{"compound": "RhZn2Al6", "space_group": "P-62m, no. 189", "method": "MACE-MPA-0 (machine-learned potential)", "elastic constant C44 [GPa]": 27.53, "Poisson's ratio (Hill average)": 0.344, "longitudinal speed of sound in a polycrystal [km/s]": 5.195, "transverse speed of sound in a polycrystal [km/s]": 2.530, "elastic Debye temperature [K]": 339.2}
{"compound": "Cd3ZnTe4", "space_group": "P3m1, no. 156", "method": "Stillinger-Weber (force field)", "elastic constant C44 [GPa]": 17.01, "Poisson's ratio (Hill average)": 0.309, "longitudinal speed of sound in a polycrystal [km/s]": 3.520, "transverse speed of sound in a polycrystal [km/s]": 1.851, "elastic Debye temperature [K]": 193.2}
{"compound": "Mg2Zn5Se7", "space_group": "R3m, no. 160", "method": "PET-OMat-S (machine-learned potential)", "elastic constant C44 [GPa]": 18.86, "Poisson's ratio (Hill average)": 0.308, "longitudinal speed of sound in a polycrystal [km/s]": 4.289, "transverse speed of sound in a polycrystal [km/s]": 2.259, "elastic Debye temperature [K]": 258.7}
{"compound": "La2S2HF", "space_group": "P-6m2", "method": "SevenNet-l3i5 (machine-learned potential)", "elastic constant C44 [GPa]": 33.38, "highest zone-centre vibration of the computed cell [cm⁻¹]": 978.2, "Poisson's ratio (Hill average)": 0.299, "longitudinal speed of sound in a polycrystal [km/s]": 4.918, "transverse speed of sound in a polycrystal [km/s]": 2.634, "elastic Debye temperature [K]": 327.9}
{"compound": "Na2YAgI6", "space_group": "R3, no. 146", "method": "MACE-MPA-0 (machine-learned potential)", "elastic constant C44 [GPa]": 2.62, "Poisson's ratio (Hill average)": 0.335, "longitudinal speed of sound in a polycrystal [km/s]": 1.865, "transverse speed of sound in a polycrystal [km/s]": 0.930, "elastic Debye temperature [K]": 89.93}
{"compound": "V4Ta", "space_group": "R-3m", "method": "PET-MAD-S 1.6 (machine-learned potential)", "elastic constant C44 [GPa]": 43.78, "Poisson's ratio (Hill average)": 0.394, "longitudinal speed of sound in a polycrystal [km/s]": 4.712, "transverse speed of sound in a polycrystal [km/s]": 1.971, "elastic Debye temperature [K]": 271.9}
{"compound": "Al5P2As3", "space_group": "R3m, no. 160", "method": "PET-MAD-S 1.6 (machine-learned potential)", "elastic constant C44 [GPa]": 37.39, "Poisson's ratio (Hill average)": 0.253, "Vickers hardness (empirical estimate) [GPa]": 6.427, "longitudinal speed of sound in a polycrystal [km/s]": 6.354, "transverse speed of sound in a polycrystal [km/s]": 3.652, "elastic Debye temperature [K]": 431.4}
{"compound": "Mg3Zn3S2Te4", "space_group": "P3m1, no. 156", "method": "MACE-MPA-0 (machine-learned potential)", "elastic constant C44 [GPa]": 13.71, "Poisson's ratio (Hill average)": 0.331, "longitudinal speed of sound in a polycrystal [km/s]": 3.957, "transverse speed of sound in a polycrystal [km/s]": 1.990, "elastic Debye temperature [K]": 217.0}
{"compound": "KLiBe2P2", "space_group": "P-3m1, no. 164", "method": "PET-OMAD-S+D3(BJ) (machine-learned potential)", "elastic constant C44 [GPa]": 33.73, "Poisson's ratio (Hill average)": 0.170, "longitudinal speed of sound in a polycrystal [km/s]": 7.338, "transverse speed of sound in a polycrystal [km/s]": 4.629, "elastic Debye temperature [K]": 605.5}
{"compound": "KNaMg2Bi2", "space_group": "P4mm, no. 99", "method": "PET-MAD-S 1.6 (machine-learned potential)", "elastic constant C44 [GPa]": 9.66, "Poisson's ratio (Hill average)": 0.252, "longitudinal speed of sound in a polycrystal [km/s]": 2.944, "transverse speed of sound in a polycrystal [km/s]": 1.695, "elastic Debye temperature [K]": 177.7}
{"compound": "AgAl7", "space_group": "P4/mmm", "method": "PET-OMAD-S (machine-learned potential)", "elastic constant C44 [GPa]": 34.74, "Poisson's ratio (Hill average)": 0.330, "longitudinal speed of sound in a polycrystal [km/s]": 5.783, "transverse speed of sound in a polycrystal [km/s]": 2.914, "elastic Debye temperature [K]": 383.9}
{"compound": "Ba4Sn3O10", "space_group": "I4/mmm, no. 139", "method": "rigid-ion Morse (force field)", "elastic constant C44 [GPa]": 48.55, "Poisson's ratio (Hill average)": 0.281, "longitudinal speed of sound in a polycrystal [km/s]": 5.532, "transverse speed of sound in a polycrystal [km/s]": 3.053, "elastic Debye temperature [K]": 410.6}